Calculated properties

When hexagonal trimagnesium dinitride (space group No. 194) ((0001) biaxial strain, ε = -2.25%) is calculated with SG4, the lowest optical phonon at the zone centre (negative if imaginary) is 134.0 cm⁻¹. When Ca2MgRh2 (space group Immm) is calculated with GGA-PBEsol, the lowest optical phonon at the zone centre (negative if imaginary) is 73.27 cm⁻¹.